Crystal  Symmetry  Functional  Remark  Result  experimental value
monoclinic BaCo2(PO4)2·H2O  C2, monoclinic  r2SCAN+U  -  T_N 7.1 K; molecular-field ordering temperature 25 K; Curie-Weiss temperature θ_CW -31 K; bandwidth of spin-wave excitations 4.7 meV; maximum magnon velocity 1.7 km/s; minimum spin-wave velocity 0.25 km/s  -
orthorhombic RbGd2CuSe4  Cmcm, orthorhombic  r2SCAN+rVV10 shifted to the HSE06 gap  -  calculated offset of the absorption onset above the band gap 0.36 eV; photon energy at which the direct absorption coefficient reaches 10 μm⁻¹ 2.99 eV; direct optical absorption coefficient α at λ = 589 nm 1.1 per μm; limiting efficiency of a 0.5-micrometre-thick solar cell based on the direct absorption spectrum 14.8 %  -
orthorhombic YRhIr2B2  Cmmm, orthorhombic  r2SCAN meta-GGA  -  C44 123 GPa; C55 131 GPa; C66 158 GPa  -
tetragonal CaGdON  P4/mmm, tetragonal  r2SCAN meta-GGA  -  spontaneous magnetization 1.39 T  -
Ca6Pd5Pt  Cmmm  r2SCAN meta-GGA  -  mean atomic volume 21.4 Å³ per atom  -
orthorhombic ZnCrRhO4  Imma, orthorhombic  r2SCAN+U  -  shear modulus 67.2 GPa; Young's modulus (Y) 181 GPa; Poisson's coefficient ν 0.35; calculated density 6.33 g/cm^3; bulk modulus 200 GPa; A_U 0.12  -
monoclinic Bi4Ti3O12  Cc, monoclinic  HSE06 hybrid DFT  -  calculated E_g (direct) 3.92 eV; calculated E_g (with SOC) 3.31 eV; calculated lowest direct bandgap including spin-orbit interaction 3.46 eV  Bi4Ti3O12 (phase not stated): band gap = 3.1 eV
monoclinic CoS  C2/m, monoclinic  r2SCAN+rVV10  -  Co 3d projected DOS at the Fermi level (states/eV per Co atom) 0.66; S 3p projected DOS at the Fermi level (states/eV per S atom) 0.18  -
monoclinic Mg2Cu2Si  C2/c, monoclinic  r2SCAN meta-GGA  -  colour parameter L* 83; CIELAB a* 1; yellowness (b*) -2; chroma C* 2  -
monoclinic Mg4Cu2Ga5  P2/m, monoclinic  r2SCAN meta-GGA  -  absorptive part of the interband relative permittivity at 3 eV 9.5; absorptive part of the interband relative permittivity at 5 eV 3.1  -
tetragonal BaIrPdIn2  P4/nmm, tetragonal  r2SCAN meta-GGA  -  number of electrons in occupied 5p states per Ba atom 5.9; centre of gravity of the occupied Ba 5p states with respect to the Fermi energy -13.48 eV; number of electrons in occupied 5d states per Ir atom 8.4; centre of gravity of the occupied Ir 5d states with respect to the Fermi energy -1.94 eV; number of electrons in occupied 4d states per Pd atom 9.4; centre of gravity of the occupied Pd 4d states with respect to the Fermi energy -2.91 eV  -
tetragonal GaTiVO6  P42nm, tetragonal  r2SCAN meta-GGA  -  electron effective mass m_n* (density of states) 2.5 m_0; conduction band effective density of states N_c at 300 K 1e+20 cm^-3; spacing of the two lowest CBs 0.08 eV; effective mass (holes) 2.0 m_0; hole DOS mass m_dh 2.0 m_0; effective density of states in the valence band at 300 K 7.2e+19 cm^-3  -
AgMo6Se8 Chevrel phase  -  r2SCAN meta-GGA  metallic, and in good metals electrons carry most of the heat  ratio of bulk to shear moduli (K/G) 4.36; v_l 3.16 km/s; transverse acoustic velocity 1.33 km/s; average acoustic velocity 1.50 km/s; T_Debye 162 K; κ_L,min 0.43 W/m-K  -
orthorhombic Rh3PdGa2  Pmc21, orthorhombic  r2SCAN meta-GGA  -  Rh 4d projected DOS at the Fermi level (states/eV per Rh atom) 0.99; Pd 4d projected DOS at the Fermi level (states/eV per Pd atom) 0.41; Ga 4s projected DOS at the Fermi level (states/eV per Ga atom) 0.030; Ga 4p projected DOS at the Fermi level (states/eV per Ga atom) 0.15  -
tetragonal CrRu3Ga2  P4/mmm, tetragonal  r2SCAN meta-GGA  -  bulk elastic modulus 228 GPa  -
monoclinic Na3VCl6  C2, monoclinic  r2SCAN+U+rVV10  -  E_above_hull 20 meV/atom; calculated density 2.33 g/cm^3  -
rhombohedral Sn2TeS  R-3m, rhombohedral  r2SCAN+rVV10  -  ε_1 at 633 nm 7.4; imaginary part of the dielectric constant at a wavelength of 633 nm 55  -
trigonal BiScRuO6  P-31c, trigonal  r2SCAN meta-GGA  -  ⟨V_Bader⟩(Bi) 15.9 Å3; ⟨V_Bader⟩(Sc) 8.2 Å3; ⟨V_Bader⟩(Ru) 9.7 Å3; ⟨V_Bader⟩(O) 13.2 Å3  -
Co2NiAl3  P4/mmm  r2SCAN meta-GGA  -  logarithmic volume derivative of the magnetic moment 2.49; bulk modulus 176 GPa  -
tetragonal Y2MgAu4Si3  P-4m2, tetragonal  r2SCAN meta-GGA  -  optical absorption per unit volume of a small spherical particle in water between 400 and 700 nm 15 μm²/μm³; optical absorption per unit volume of a small spherical particle in water between 700 and 1350 nm 7.5 μm²/μm³  -
monoclinic Ca2ZnGa3  Cm, monoclinic  r2SCAN meta-GGA  -  R at λ = 450 nm 60 %; R at λ = 550 nm 58 %; R at λ = 633 nm 53 %; R at λ = 650 nm 53 %  -
trigonal Tl2TcF6  P-3m1, trigonal  HSE06 hybrid DFT  -  calculated E_g (direct) 4.33 eV  -
monoclinic LiBaMnS3  P21/m, monoclinic  r2SCAN meta-GGA  -  total magnetic moment per atom 0.00 μ_B/atom  -
orthorhombic TaCo6Al5  Cmmm, orthorhombic  r2SCAN meta-GGA  -  Co-projected spin moment magnitude from a calculation with spin-orbit coupling 0.86 μ_B  -